Task: estimate the r2SCAN result for an In atom (bonded to 6 O; 3.96 Å from the defect) at interstitial H (charge -1; as H on metal; nearest metals Ga at 1.7 Å, In at 2.0 Å, Ga at 2.6 Å, In at 3.6 Å and Ga at 3.7 Å) in amorphous In-Ga oxide (In:Ga = 3:1) (remark: such values missed their lab check, which had only other elements; a learned potential made the glass; usually not the lowest form at this charge).
Answer: ¹¹⁵In quadrupolar coupling constant C_Q -173 MHz and asymmetry parameter of the nuclear quadrupole interaction 0.43

Task: estimate the HSE06 on r²SCAN geometries result for an In atom (bonded to 5 O and 1 H; to 5 O without the defect; 2.02 Å from the defect) at two interstitial H from a split H2 (charge 0; as one H on metal and a hydroxyl; the metals nearest to either H are In at 1.9 Å, In at 2.0 Å, In at 2.5 Å, In at 2.6 Å and In at 2.7 Å) in a-InGaZnO (In:Ga:Zn = 10:1:1) (remark: such values missed their lab check, which had only other elements; a learned potential made the glass; the sign means little, as η is near 1).
Answer: ¹¹⁵In quadrupolar coupling constant C_Q -223 MHz

Q: What does r2SCAN give for an In atom (bonded to 5 O; 3.14 Å from the defect) at interstitial H (charge -1; as H on metal; nearest metals Zn at 1.7 Å, Zn at 1.8 Å, Zn at 2.9 Å, Zn at 2.9 Å and In at 3.1 Å) in a-InGaZnO (In:Ga:Zn = 5:1:6) (remark: such values missed their lab check, which had only other elements; a learned potential made the glass; usually not the lowest form at this charge)?
A: The ¹¹⁵In quadrupolar coupling constant C_Q is 198 MHz and the asymmetry parameter of the nuclear quadrupole interaction is 0.43.

Q: What does r2SCAN give for an In atom (bonded to 6 O; 2.70 Å from the defect) at an O vacancy with one H 2.2 Å away (charge -1; as H on metal; the missing O was bonded to 4 In; the metals nearest to the vacant site are In at 1.8 Å, In at 2.0 Å, In at 2.4 Å, In at 2.6 Å and In at 3.7 Å) in amorphous In-Ga-Zn oxide (In:Ga:Zn = 3:1:1) (remark: such values missed their lab check, which had only other elements; a learned potential made the glass; it may ionize in a larger cell; metals trap two of the electrons, and in HSE06 such forms are almost never as stable as charge +1)?
A: The ¹¹⁵In quadrupolar coupling constant C_Q is 189 MHz and the asymmetry parameter of the nuclear quadrupole interaction is 0.54.

Task: estimate the HSE06 on r²SCAN geometries result for an In atom (bonded to 6 O; 3.66 Å from the defect) at interstitial H (charge +1; as a hydroxyl; nearest metals In at 2.4 Å, In at 2.4 Å, In at 2.7 Å, Ga at 2.7 Å and Ga at 2.9 Å) in amorphous indium gallium oxide with an atomic In:Ga ratio of 2:1 (remark: such values missed their lab check, which had only other elements; a learned potential made the glass).
Answer: ¹¹⁵In quadrupolar coupling constant C_Q 160 MHz

Task: estimate the r2SCAN result for an In atom (bonded to 5 O; 3.66 Å from the defect) at interstitial H (charge +1; as a hydroxyl; nearest metals Ga at 2.4 Å, Zn at 2.4 Å, Ga at 2.9 Å, Zn at 3.0 Å and In at 3.3 Å) in a-InGaZnO (In:Ga:Zn = 2:1:2) (remark: such values missed their lab check, which had only other elements; a learned potential made the glass).
Answer: ¹¹⁵In quadrupolar coupling constant C_Q 123 MHz and asymmetry parameter of the nuclear quadrupole interaction 0.62

Task: estimate the LAK on r²SCAN geometries result for an In atom (bonded to 6 O and 1 H; to 6 O without the defect; 1.86 Å from the defect) at interstitial H (charge -1; as H on metal; nearest metals Zn at 1.7 Å, In at 1.9 Å, Zn at 2.2 Å, In at 2.5 Å and Zn at 2.9 Å) in amorphous indium zinc oxide with an atomic In:Zn ratio of 1:3 (remark: such values missed their lab check, which had only other elements; a learned potential made the glass; usually not the lowest form at this charge).
Answer: ¹¹⁵In quadrupolar coupling constant C_Q 208 MHz

Q: What does r²SCAN with semicore states give for an In atom (bonded to 5 O at 2.07 to 2.54 Å) in amorphous In-Ga-Zn oxide (In:Ga:Zn = 4:1:1) (defect-free, quenched sample 6) (remark: such values missed their lab check, which had only other elements; a learned potential made the glass)?
A: The ¹¹⁵In quadrupolar coupling constant C_Q is -194 MHz.

Q: What does LAK on r²SCAN geometries give for an In atom (bonded to 4 O and 1 H; to 6 O without the defect; 1.97 Å from the defect) at an O vacancy holding two H (charge 0; as two H on metals; the missing O was bonded to 1 In, 2 Ga and 1 Zn; nearest metals Ga at 1.7 Å, Zn at 1.8 Å, In at 2.2 Å, Ga at 3.1 Å and In at 3.7 Å) in amorphous In-Ga-Zn oxide (In:Ga:Zn = 2:1:1) (remark: such values missed their lab check, which had only other elements; a learned potential made the glass)?
A: The ¹¹⁵In quadrupolar coupling constant C_Q is 207 MHz.

Q: What does r²SCAN with semicore states give for an In atom (bonded to 6 O at 2.09 to 2.53 Å) in amorphous In2O3 (pristine structure from quench run 6) (remark: such values missed their lab check, which had only other elements; a learned potential made the glass)?
A: The ¹¹⁵In quadrupolar coupling constant C_Q is 355 MHz.

Q: What does HSE06 on r²SCAN geometries give for an In atom (bonded to 5 O; to 6 O without the defect; 2.30 Å from the defect) at an O vacancy with one H 2.7 Å away (charge -1; as H on metal; the missing O was bonded to 1 In and 2 Ga; the metals nearest to the vacant site are Ga at 0.8 Å, In at 2.3 Å, Ga at 2.8 Å, Ga at 3.2 Å and Ga at 3.5 Å) in amorphous indium gallium oxide with an atomic In:Ga ratio of 1:2 (remark: such values missed their lab check, which had only other elements; a learned potential made the glass; metals trap two of the electrons, and in HSE06 such forms are almost never as stable as charge +1; the sign means little, as η is near 1)?
A: The ¹¹⁵In quadrupolar coupling constant C_Q is -164 MHz.

Task: estimate the HSE06 on r²SCAN geometries result for an In atom (bonded to 5 O; 2.83 Å from the defect) at interstitial H (charge +1; as a hydroxyl; nearest metals Ga at 2.5 Å, In at 2.6 Å, In at 2.8 Å, In at 3.1 Å and In at 3.3 Å) in amorphous In-Ga-Zn oxide (In:Ga:Zn = 3:2:1) (remark: such values missed their lab check, which had only other elements; a learned potential made the glass).
Answer: ¹¹⁵In quadrupolar coupling constant C_Q 120 MHz

Q: What does LAK on r²SCAN geometries give for an In atom (neighbours O at 2.15, 2.17, 2.23, 2.24 and 2.26 Å; H at 1.74 Å; nearest metal Zn at 3.00 Å; 1.74 Å from the defect) at an O vacancy holding one H (charge -1; as H on metal; the missing O was bonded to 1 In, 1 Ga and 1 Zn; nearest metals Zn at 1.7 Å, Ga at 1.7 Å, In at 2.3 Å, In at 2.8 Å and Zn at 3.2 Å) in amorphous In-Ga-Zn oxide (In:Ga:Zn = 2:1:3) (remark: such values missed their lab check, which had only other elements; a learned potential made the glass; it may ionize in a larger cell; metals trap two of the electrons, and in HSE06 such forms are almost never as stable as charge +1)?
A: The ¹¹⁵In quadrupolar coupling constant C_Q is -335 MHz and the asymmetry parameter of the nuclear quadrupole interaction is 0.31.

Q: What does r2SCAN give for an In atom (bonded to 4 O; to 5 O without the defect; 2.03 Å from the defect) at an O vacancy with one H 3.7 Å away (charge -1; as H on metal; the missing O was bonded to 1 In, 1 Ga and 2 Zn; the metals nearest to the vacant site are Zn at 1.6 Å, In at 2.0 Å, In at 2.2 Å, Zn at 2.3 Å and Ga at 3.0 Å) in a-InGaZnO (In:Ga:Zn = 4:2:3) (remark: such values missed their lab check, which had only other elements; a learned potential made the glass; it may ionize in a larger cell; metals trap two of the electrons, and in HSE06 such forms are almost never as stable as charge +1)?
A: The ¹¹⁵In quadrupolar coupling constant C_Q is -79 MHz and the asymmetry parameter of the nuclear quadrupole interaction is 0.81.

Task: estimate the HSE06 on r²SCAN geometries result for an In atom (with a share of the trapped electrons; neighbours O at 2.27, 2.31 and 2.37 Å; nearest metal Zn at 3.00 Å; 2.82 Å from the defect) at interstitial H (charge -1; as a hydroxyl; nearest metals Ga at 2.3 Å, Zn at 2.4 Å, Zn at 2.5 Å, Zn at 2.6 Å and In at 2.6 Å) in amorphous InGaZnO4 cooled from the melt at 3 K/ps (remark: such values missed their lab check, which had only other elements; a learned potential made the glass; it may ionize in a larger cell; metals trap two of the electrons, and in HSE06 such forms are almost never as stable as charge +1).
Answer: ¹¹⁵In quadrupolar coupling constant C_Q 187 MHz and asymmetry parameter of the nuclear quadrupole interaction 0.57

Q: What does HSE06 on r²SCAN geometries give for an In atom (bonded to 5 O; 3.83 Å from the defect) at an O vacancy holding one H (charge +1; as H on metal; the missing O was bonded to 2 In and 2 Zn; nearest metals In at 1.9 Å, Zn at 2.0 Å, Zn at 2.4 Å, In at 2.6 Å and Ga at 3.5 Å) in a-InGaZnO (In:Ga:Zn = 5:1:3) (remark: such values missed their lab check, which had only other elements; a learned potential made the glass)?
A: The ¹¹⁵In quadrupolar coupling constant C_Q is 286 MHz.

Q: What does HSE06 on r²SCAN geometries give for an In atom (bonded to 6 O; 3.65 Å from the defect) at an O vacancy holding two H (charge 0; as two H on metals; the missing O was bonded to 3 In; nearest metals In at 1.8 Å, In at 2.3 Å, In at 2.4 Å, In at 3.1 Å and In at 3.3 Å) in amorphous indium zinc oxide with an atomic In:Zn ratio of 5:1 (remark: such values missed their lab check, which had only other elements; a learned potential made the glass)?
A: The ¹¹⁵In quadrupolar coupling constant C_Q is 206 MHz.

Task: estimate the r²SCAN with semicore states result for an In atom (bonded to 6 O at 2.09 to 2.60 Å) in amorphous In-Ga-Zn oxide (In:Ga:Zn = 1:4:1) (defect-free, quenched sample 4) (remark: such values missed their lab check, which had only other elements; a learned potential made the glass).
Answer: ¹¹⁵In quadrupolar coupling constant C_Q 266 MHz

Task: estimate the r2SCAN result for an In atom (bonded to 5 O; 2.68 Å from the defect) at interstitial H (charge -1; as a hydroxyl; nearest metals In at 2.6 Å, In at 2.7 Å, In at 2.7 Å, In at 2.8 Å and In at 2.9 Å) in a-InGaZnO (In:Ga:Zn = 2:3:1) (remark: such values missed their lab check, which had only other elements; a learned potential made the glass; it may ionize in a larger cell; metals trap two of the electrons, and in HSE06 such forms are almost never as stable as charge +1; includes a lasting rearrangement of the glass).
Answer: ¹¹⁵In quadrupolar coupling constant C_Q -175 MHz and asymmetry parameter of the nuclear quadrupole interaction 0.76

Task: estimate the LAK on r²SCAN geometries result for an In atom (bonded to 5 O; 2.84 Å from the defect) at an O vacancy holding one H (charge +1; as H on metal; the missing O was bonded to 2 In and 2 Zn; nearest metals Zn at 2.0 Å, In at 2.2 Å, Zn at 2.3 Å, In at 2.4 Å and In at 2.8 Å) in amorphous indium zinc oxide with an atomic In:Zn ratio of 1:5 (remark: such values missed their lab check, which had only other elements; a learned potential made the glass).
Answer: ¹¹⁵In quadrupolar coupling constant C_Q 296 MHz

Task: estimate the LAK on r²SCAN geometries result for an In atom (bonded to 6 O at 2.05 to 2.43 Å) (the lower in coupling of 2 such) in amorphous indium gallium oxide with an atomic In:Ga ratio of 1:1 (pristine structure from quench run 7) (remark: such values missed their lab check, which had only other elements; a learned potential made the glass).
Answer: ¹¹⁵In quadrupolar coupling constant C_Q -375 MHz

Q: What does r²SCAN with semicore states give for an In atom (bonded to 5 O at 2.06 to 2.24 Å) (the lower in coupling of 2 such) in amorphous indium zinc oxide with an atomic In:Zn ratio of 2:1 (pristine structure from quench run 8) (remark: such values missed their lab check, which had only other elements; a learned potential made the glass)?
A: The ¹¹⁵In quadrupolar coupling constant C_Q is -176 MHz.

Q: What does r2SCAN give for an In atom (with a share of the trapped electrons; neighbours O at 2.13, 2.17, 2.19 and 2.45 Å; nearest metal Zn at 2.73 Å; 1.84 Å from the defect) at an O vacancy (charge 0; the missing O was bonded to 2 In and 2 Zn; nearest metals Zn at 1.7 Å, In at 1.8 Å, In at 2.1 Å, Zn at 2.3 Å and Zn at 3.0 Å) in amorphous indium zinc oxide with an atomic In:Zn ratio of 1:1 (remark: such values missed their lab check, which had only other elements; a learned potential made the glass)?
A: The ¹¹⁵In quadrupolar coupling constant C_Q is -267 MHz and the asymmetry parameter of the nuclear quadrupole interaction is 0.33.